Simulation summary

Mg8LaAg4 [I4/mmm], neutral La vacancy, 52-atom cell, from the pure elements
functional: SCAN
remark: doubtful: it includes the strain energy of another functional's geometry
formation energy E_f: 2.4 eV

V-W-Mo compound V6WMo [P4/mmm, #123], neutral vanadium vacancy (site 3 of 3), 32-site supercell, all Δμ = 0 relative to the elemental phases
functional: LDA
remark: doubtful: it includes the strain energy of another functional's geometry
formation energy E_f: 3.4 eV

Ca-Rh-Ga compound CaRh3Ga2 [P6/mmm, #191], neutral gallium vacancy, 36-site supercell, all Δμ = 0 relative to the elemental phases
functional: r²SCAN
formation energy E_f: 3.1 eV

SnSi7C2Ge6 [Imm2, #44], neutral silicon-on-germanium antisite (site 1 of 3), 32-site supercell, all Δμ = 0 relative to the elemental phases
functional: HSE06
remark: doubtful: it includes the strain energy of another functional's geometry
formation energy E_f: -0.1 eV

LaRh6Se8 [R-3], neutral Se-on-Rh antisite, 30-atom cell, from the pure elements
functional: optB88-vdW
remark: doubtful: it includes the strain energy of another functional's geometry
formation energy E_f: 1.5 eV

Sr-Au-Bi compound Sr2AuBi [P4/mmm, #123], neutral gold vacancy, 32-site supercell, all Δμ = 0 relative to the elemental phases
functional: PET-OMat-S (machine-learned potential)
formation energy E_f: 1.1 eV

SrCaZn2Si2 (strontium calcium zinc silicide) [P-3m1, #164], neutral strontium vacancy, 24-site supercell, all Δμ = 0 relative to the elemental phases
functional: HSE06
remark: doubtful: it includes the strain energy of another functional's geometry
formation energy E_f: 3.6 eV

Sn2Pt3S3Se7 [P3m1, #156], neutral selenium vacancy (site 4 of 7), 45-site supercell, all Δμ = 0 relative to the elemental phases
functional: r2SCAN+rVV10
formation energy E_f: 2.1 eV

Ru-Fe-Al compound RuFe2Al3 [P4/mmm, #123], neutral iron-on-ruthenium antisite, 24-site supercell, all Δμ = 0 relative to the elemental phases
functional: TPSS
remark: doubtful: it includes the strain energy of another functional's geometry
formation energy E_f: 0.9 eV

V-Ir compound V11Ir [C2/m, #12], neutral vanadium vacancy (site 1 of 5), 24-atom supercell, V-rich conditions
functional: HSE06
remark: doubtful: it includes the strain energy of another functional's geometry
formation energy E_f: 2.9 eV

La2Au4Ga3Sb [P-4m2], neutral La vacancy, 30-atom cell, from the pure elements
functional: SevenNet-l3i5 (machine-learned potential)
remark: doubtful: it relaxed to a cell whose proportions differ from the given one's by over 8%
formation energy E_f: 3.1 eV

Ta3RuSe8 (tantalum ruthenium selenide) [Cm, #8], neutral tantalum vacancy (site 1 of 2), 24-site supercell, all Δμ = 0 relative to the elemental phases
functional: optB88-vdW
remark: doubtful: it includes the strain energy of another functional's geometry
formation energy E_f: 4.7 eV

Zr7C2N5 [P-1, #2], neutral zirconium vacancy (next to 6 N), 28-site supercell, all Δμ = 0 relative to the elemental phases
functional: GGA-PBEsol
formation energy E_f: 3.9 eV

TaNb3VN5 (tantalum niobium vanadium nitride) [P3m1, #156], neutral niobium vacancy (site 3 of 3), 40-site supercell, all Δμ = 0 relative to the elemental phases
functional: GGA-PBEsol
formation energy E_f: 4.0 eV

α-ferrous molybdate, neutral interstitial iron, 24-site supercell, all Δμ = 0 relative to the elemental phases
functional: GGA-PBEsol
formation energy E_f: 2.3 eV

Ge2Si [Pmm2, #25], neutral silicon-on-germanium antisite (site 8 of 8), 48-atom supercell, Si-rich conditions
functional: PET-MAD-S 1.6 (machine-learned potential)
formation energy E_f: 0.0 eV